Calculations on Cu1 La1 Mg1 P2 in P3m1 (at 300 K) with r2SCAN meta-GGA yield a median free path (heat carriers) of 11 nm, a median speed (heat carriers) of 2.4 km/s and a median lifetime (heat carriers) of 4.9 ps.